DFT results

Calculations on Ge3Nb4SiW2 (Amm2, no. 38) with rev-vdW-DF2 (remark: doubtful: it includes the strain energy of another functional's geometry) yield an energy of mixing from Nb2WSi2 and Nb2WGe2 in the P4/mbm structure of 0.526 meV/atom.